Computed values

With r2SCAN+rVV10, we obtain for C7H13CoN6 (P21/m) a 3d-projected electron count per Co site in the occupied bands of 7.5, an occupied Co 3d band centre relative to the VBM of -1.19 eV, a 2p-projected electron count per C site in the occupied bands of 2.7, an occupied C 2p band centre relative to the VBM of -4.03 eV, a 2p-projected electron count per N site in the occupied bands of 3.8 and an occupied N 2p band centre relative to the VBM of -3.58 eV.